Calculated properties

[r2SCAN shifted to the HSE06 gap] Gd₂PuO₆ (space group P3̄m1): refractive index at 589 nm (across c) = 2.82, refractive index at 589 nm (along c) = 2.81
[r2SCAN+U shifted to the HSE06 gap] CaUO3 (space group Pmma): refractive index at 589 nm (along a) = 2.14, refractive index at 589 nm (along b) = 2.30, refractive index at 589 nm (along c) = 2.11
[r2SCAN shifted to the HSE06 gap] ε-Lu₂S₃: refractive index at 589 nm (across c) = 2.50, refractive index at 589 nm (along c) = 2.48
[r2SCAN shifted to the HSE06 gap] BaAlTaO₅ (space group C2/c): refractive index at 589 nm (at 8° from a) = 1.92, refractive index at 589 nm (along b) = 1.94, refractive index at 589 nm (nearly perpendicular to the ab plane) = 1.96
[r2SCAN shifted to the HSE06 gap] Ca₁₀(PO₄)₆S (space group P3̄): refractive index at 589 nm (across c) = 1.73, refractive index at 589 nm (along c) = 1.74
[r2SCAN shifted to the HSE06 gap] Li₂AmF₆ (space group P3̄1m): refractive index at 589 nm (across c) = 1.58, refractive index at 589 nm (along c) = 1.62
[r2SCAN+rVV10 shifted to the HSE06 gap] KCu₂TcBr₈ (space group P1̄): refractive index at 589 nm (at 24° from c) = 1.86, refractive index at 589 nm (at 31° from b) = 2.09, refractive index at 589 nm (at 34° from a) = 2.59
[r2SCAN+rVV10 shifted to the HSE06 gap] BaH₂At (space group Fmmm): refractive index at 589 nm (along a) = 2.11, refractive index at 589 nm (along b) = 2.08, refractive index at 589 nm (along c) = 2.06